Simulation summary

At the GGA-PBEsol level, HgZn$_{3}$Te$_{3}$Se (space group Cm) shows an effective mass of electrons of 0.05 m0.
According to r²SCAN, Sr replacing Ca in BaCaW$_{2}$O$_{8}$ (space group I$\bar{4}$) (substituted fraction x = 1/4) has a unit cell dimension a of 5.488 Å, a c-axis lattice parameter of 12.07 Å, an average of the 8 shortest interatomic distances from the doping site of 2.636 Å and a lattice volume change on a per-atom basis of 1.360 %.
At the r2SCAN+rVV10 level, P replacing Te (site 3 of 8) in ZrMo$_{3}$Te$_{8}$ (space group Pm) (substituted fraction x = 1/16) (remark: doubtful: it includes the strain energy of another functional's geometry) shows an energy of substitution of 0.5 eV.
At the GGA-PBE level, the (110) surface of rock-salt SrS (space group Fm-3m) (10.7 Å film) shows a computed band gap of 2.0 eV. Experimentally, bulk SrS (Fm-3m) has a band gap of 4.1 eV (298 K).
At the GGA-PBE level, a neutral H interstitial in Ge$_{2}$STe (space group Cm) (36-atom supercell, referenced to the pure elements) shows a defect formation energy of 1.2 eV.
At the GGA-PBEsol level, CoNiSi$_{2}$(110) surface (space group Pmm2) (d$_{slab}$ = 6.5 Å) shows a net magnetic moment μ of 0.0 Bohr magnetons per atom.
At the GGA-PBEsol level, hexagonal zirconium ruthenium phosphide(10$\bar{1}$0) surface (d$_{slab}$ = 5.6 Å) shows a surface energy σ of 2.6 J m⁻².
According to rev-vdW-DF2, wurtzite magnesium monoxide(11$\bar{2}$0) surface (space group P6$_{3}$mc) (d$_{slab}$ = 9.9 Å) has a computed direct band gap of 3.089 eV. Experimentally, bulk MgO (magnesia, Fm-3m) has a band gap of 7.8 eV.